Simulation summary

* ordered Hf1.5Zr1.5N (R-3), 2:2 superlattice: r²SCAN heat of formation -1.07 eV atom⁻¹
* chalcopyrite CuBS2: HSE06 heat of formation -0.46 eV atom⁻¹
* CuCd5 (P4/mmm): r²SCAN heat of formation 0.06 eV atom⁻¹
* Ti2Pt (I4/mmm): LAK (remark: doubtful: it includes the strain energy of another functional's geometry) heat of formation -0.76 eV atom⁻¹
* LiCaCl3 (R3c): GGA-PBEsol heat of formation -2.20 eV atom⁻¹
* ZnHgAs2P2 (R3m), 2:2 superlattice: GGA-PBEsol heat of formation 0.14 eV atom⁻¹
* TaNbAsP (Pm), 2:2 superlattice: r²SCAN heat of formation -0.88 eV atom⁻¹
* NiPtGe4 (P2/m), 1:1 superlattice: r²SCAN heat of formation -0.19 eV atom⁻¹
* ordered Ag2In0.5Ga0.5 (C2/m), 2:2 superlattice: HSE06 heat of formation -0.05 eV atom⁻¹
* ordered YSn0.5Ge0.5 (Amm2), 1:1 superlattice: r²SCAN heat of formation -0.91 eV atom⁻¹
* Li4SiGeTe6 (Pmm2), 1:1 superlattice: PET-OMAD-S+D3(BJ) (machine-learned potential) heat of formation -0.43 eV atom⁻¹
* Zr2TiSnS2Se6 (Cm), 1 + 1 superlattice: r2SCAN+D3(BJ) heat of formation -1.24 eV atom⁻¹